SrPt3Si2 (space group P63/mmc, hexagonal), (10-10) slab, 7.2-Å-thick slab by hybrid DFT (HSE06) -> work function 4.38 eV
CoNiSi4 (space group Pmmn) by DFT (PBEsol) -> density of states within about 0.4 eV of the Fermi energy 0.195 states/eV per atom
stannite-type copper cadmium tin selenide, Ge_Se defect, 1 in every 16 substituted by SevenNet-0 (machine-learned potential) -> energy of substitution 1.48 eV
WNi3 (space group P63/mmc) by MACE-MPA-0 (machine-learned potential) -> elastic constant C44 73.39 GPa, Hill-averaged Poisson ratio 0.318, longitudinal wave speed cL in a polycrystal 5.182 km/s, polycrystalline transverse sound velocity 2.679 km/s, Debye temperature from elastic constants 390.7 K
ordered Ga0.5Al0.5P (space group C2, monoclinic), In_Al defect (site 2 of 3), 1 in every 9 substituted by WC (remark: doubtful: it includes the strain energy of another functional's geometry) -> energy of substitution 0.88 eV
TiPtNiZn (space group I-4m2, tetragonal), Ta_Ti defect, 1 in every 8 substituted by hybrid DFT (HSE06) -> density of states within about 0.4 eV of the Fermi energy 0.515 states/eV per atom
Zr4SiC2P (space group P-6m2, hexagonal), (11-20) slab, 8.4-Å-thick slab by DFT (PBEsol) -> surface energy σ 2.14 J/m^2
monoclinic GaTe (space group C2/m), sheet, 2 layers by PBE0@PBE -> ionization potential (IP) 5.61 eV [experiment: GaTe (C2/m): ionisation energy = 4.95 eV]
Zr3Zn3N (space group Fd-3m, cubic), Li_Zn defect (6-fold site), 1 in every 12 substituted by r2SCAN+SOC -> density of states within about 0.4 eV of the Fermi energy 0.651 states/eV per atom
Sc3Ru2Pt (space group P-3m1, trigonal), neutral V_Sc defect (next to 4 Pt and 4 Ru), pure-element reservoirs, 36-atom supercell by DFT (r2SCAN) -> formation enthalpy 4.58 eV
CaAlGeO4F (space group C2/c, monoclinic) by DFT (PBEsol) -> bulk modulus B0 116 GPa
NbPd (space group P4/mmm) by PET-MAD-S 1.6 (machine-learned potential) -> frequency of the lowest Γ-point optical mode (negative values denote imaginary frequencies) 149.5 cm^-1
Ti3CrCN3 (space group R3m), neutral N-on-C antisite, 32-atom cell, from the pure elements by hybrid DFT (HSE06) (remark: doubtful: it includes the strain energy of another functional's geometry) -> formation enthalpy -1.61 eV
ordered In0.5Ga0.5S (space group P21/m, monoclinic), (010) slab, 7.3-Å-thick slab by HISS -> ionization potential (IP) 5.76 eV
α-V2O5 (space group Pmmn), Pb substituting for V, 1 in 8 by DFT (r2SCAN) -> unit cell dimension a 3.571 angstrom, length of lattice vector b 12.14 angstrom, unit-cell parameter c 4.185 angstrom, mean dopant-site bond length (CN = 5) 2.122 angstrom, change in cell volume per atom 1.736 %
Ag2CuAl4 (space group R3m, rhombohedral), Pb_Al defect (next to 3 Ag, 6 Al and 3 Cu), 1 in every 16 substituted by SOGGA (remark: doubtful: it includes the strain energy of another functional's geometry) -> energy of substitution 1.24 eV